Calculated properties

| Formula | Space group | Case | Functional | Result |
|---|---|---|---|---|
| HfTiSe6 | - | two-dimensional (2D) nanosheet, lattice parameters set to HfTiS6 values | GGA-PBEsol | density of states within about 0.2 eV of the Fermi level 0.294 states/eV per atom |
| VPtSSe3 | #156 | +1.5% shear deformation between [1-100] and [0001] | PBE+D3(BJ) | density of states within about 0.2 eV of the Fermi level 0.461 states/eV per atom; spin polarisation near the Fermi level 76.58 %; largest spin moment on one atom 1.265 μB; energy relative to the unstrained cell 0.385 meV/atom; shear stress 0.411 GPa |